First-principles data

Compound; Symmetry; Method; Electronic dielectric constant; Ionic dielectric constant; Refractive index (RI); Birefringence δ; sub-gap reflectivity R; αe [Å³ per formula unit]
LiMoO2(PO4); P21/c; r²SCAN; 3.18; 6.26; 1.78; 0.176; 0.079; 11.3